Calculated properties

| Formula | Space group | Case | Functional | Remark | Result | observed |
|---|---|---|---|---|---|---|
| PtFe₂Ta (100) | I4̄m2 | 7.4 Å thick film | HSE06 | doubtful: it includes the strain energy of another functional's geometry | surface energy per unit area 2.4 J/m^2 | - |
| InYb₃C | Pm3̄m | Sn-on-In substitution (SnIn), site fraction 1/8 | BEEF-vdW | - | substitution energy E_sub -0.8 eV | - |
| Hf2Ti2SnS10 | C2/m | - | r2SCAN+D3(BJ) | - | heat of formation -1.5 eV per atom | - |
| SnAg₂Se₃ | Cmc2₁ | - | HLE16 | - | calculated energy gap 0.7 eV | SnAg2Se3 (phase not stated): band gap = 0.81 eV (293 K, photoelectric measurements) |
| Y2GaSi2 | P4/mbm | neutral Y vacancy, 30-atom cell | HSE06 | - | density of electronic states g(E) within roughly 0.4 eV on either side of the Fermi level 0.322 states/eV per atom | - |
| AlGa₂InO₆ | R3̄ | - | r2SCAN+D4 | - | volume 10 Å^3/atom | - |
| MgSrLiSiN₃ | C2/m | - | PBEsol | - | speed of sound (shear waves, polycrystal) 4.388 km s⁻¹; elastic Debye temperature θD 626.6 K | - |
| ZrHfSc₆O₁₂ | Pm | - | HSE06 | - | heat of formation -3.5 eV per atom | - |
| CuAu₂Ta (110) | P4mm | 6.1 Å thick film | HSE06 | - | calculated energy gap 0.0 eV | - |
| AlAuNb (110) | I4mm | 8.4 Å thick film | r2SCAN | - | surface energy per unit area 1.6 J/m^2 | - |
| Pd₄Mo | R3̄m | - | HSE03 | - | calculated energy gap 0.0 eV | - |
| ZnAu₄Ge (010) | Fddd | 11.3 Å thick film | PBEsol | - | surface energy per unit area 1.0 J/m^2 | - |